r²SCAN predicts that V5MoFe4 in P4/mmm has a mean V Bader volume of 10.8 Å3, a mean Mo Bader volume of 17.2 Å3 and a mean Fe Bader volume of 14.9 Å3.
r2SCAN+U predicts that Co2GeF8 in P-1 has a mean Co Bader volume of 9.5 Å3, a mean Ge Bader volume of 5.4 Å3 and a mean F Bader volume of 12.8 Å3.